DFT results

Within r²SCAN, tetragonal Ir2PaSi2 (space group I4/mmm, #139) is found to have a theoretical bandgap of 0.00 eV. orthorhombic As5Cs2Rh3Ru3 (space group Imm2, #44) was studied in r2SCAN+rVV10, where its average volume per atom equals 21.7 Å3/atom. Within VASP (PBEsol with hybrid band edges), beryllium-doped BP containing 15 mol% BAs, with a dopant concentration of 10^17.3 cm⁻³, after growth in 10^−1 bar of hydrogen at 900 °C and anion share 0.1 followed by annealing at 700 °C (remark: an upper limit) is found to have a log₁₀(compensating charge density/cm⁻³) of 12. tetragonal AlCu6Ga (space group P4/mmm, #123) was studied in r²SCAN, where its theoretical bandgap equals 0.00 eV. Within r²SCAN, NpGa2Si (space group Cmcm) is found to have a crystal density of 8.93 g/cm^3, an E_coh of 4.11 eV/atom and a density of states at the Fermi level of 0.393 per eV per atom. Within r²SCAN, orthorhombic CuF4Mg (space group Cmmm, #65) is found to have a largest site-resolved magnetic moment of 0.80 Bohr magnetons, a spontaneous magnetization of 0.00 T and an energy gain of the FM state over the most stable alternative spin configuration of -4 meV per magnetic atom. Within r2SCAN+rVV10, the (101) surface of CeRhAs (space group Pnma) is found to have a surface energy of 1.32 J m⁻². Within VASP (PBEsol with hybrid band edges), GeO2 doped to 10^18 cm⁻³ with aluminum and grown at 1000 °C in 10^0 bar of hydrogen with the anion chemical potential a fraction 0.9 of the way from the anion-poor to the anion-rich limit (remark: hydrogen from H2 or its compound with the anion, whichever gives it the lower chemical potential) is found to have an acceptor ionization energy of 0.313 eV. Within r²SCAN, tetragonal Re5Si3 (space group I4/mcm, #140) is found to have a net magnetization of 0.00 μB/atom. Within r²SCAN, hydrogen at an interstitial site in orthorhombic PtSc2 (space group Pnma, #62) is found to have a single-atom hydrogen binding energy in the host of 0.49 eV, a relaxation volume Ω_rel of an interstitial hydrogen atom of 1.0 Å3 and a Δμ_tot of the cell upon incorporation of a single H atom of 0.00 Bohr magnetons. The (100) surface of cubic Ba2La6Te7 (space group Fm-3m, #225) was studied in r2SCAN+rVV10, where its surface energy equals 0.53 J m⁻². Ti2CuCd (space group P4mm) was studied in r²SCAN, where its net magnetization equals 0.00 μB/atom.